[DFT (PBEsol)] WCrNi6 [Pmm2], +2% uniaxial strain along [010], other dimensions held: magnetic moment per atom = 0.00 μB/atom
[DFT (PBEsol)] lead manganese fluoride PbMn2F6 [P-31m, No. 162], FM ordering: magnetic moment per atom = 1.11 μB/atom
[DFT-LDA] Fe-Ir-In compound FeIr4In3 [P4/mmm, No. 123], using the FeIr4Al3 cell parameters: magnetic moment per atom = 0.48 μB/atom
[LAK] Hf-Fe-Cu compound HfFe4Cu [F-43m, No. 216]: magnetic moment per atom = 1.50 μB/atom
[MS1] TiMnIrRu [P42/mmc]: magnetic moment per atom = 1.01 μB/atom
[r2SCAN meta-GGA] yttrium manganese iron silicide YMnFeSi2 [F222, No. 22], P = 6 GPa: magnetic moment per atom = 0.64 μB/atom
[rev-vdW-DF2] MnPdSeS3 [Cm, No. 8]: magnetic moment per atom = 0.43 μB/atom
[TASK] lead copper tungsten oxide Pb2CuWO6 [Fm-3m, No. 225], using the Pb2MnWO6 cell parameters: magnetic moment per atom = 0.10 μB/atom
[r2SCAN meta-GGA] Cr-Pd compound CrPd2 [Cmcm, No. 63] (remark: not the ground state): magnetic moment per atom = 1.27 μB/atom
[r2SCAN meta-GGA] plutonium dodecaboride [Fm-3m, No. 225], uniaxial strain ε = +2% along [001]: magnetic moment per atom = 0.34 μB/atom
[TPSS] bcc iron [Im-3m, No. 229], uniaxial strain ε = -1.6% along [111]: magnetic moment per atom = 2.22 μB/atom [observed: unstrained Fe (Im-3m): saturation moment per atom = 2.22 μB (bulk)]
[r2SCAN meta-GGA] manganese boride Mn5B2 [C2/c, No. 15], uniaxial strain ε = +1% along [010]: magnetic moment per atom = 2.20 μB/atom
[HSE06+D3(BJ)] C6H12CuN2O8 [P-1, No. 2]: magnetic moment per atom = 0.03 μB/atom
[HSE06 hybrid DFT] CdCuMg2O4 [Pmm2]: magnetic moment per atom = 0.12 μB/atom
[r2SCAN meta-GGA] gadolinium oxyfluoride [Cmme, No. 67]: magnetic moment per atom = 0.00 μB/atom
[HSE12s] ScCo2Sn [P4/mmm], P4/mmm order with 33% unlike pairs (remark: doubtful): magnetic moment per atom = 0.68 μB/atom [observed: ScCo2Sn (Fm-3m): saturation moment per atom = 0.255 μB (at 4.2 or 5 K)]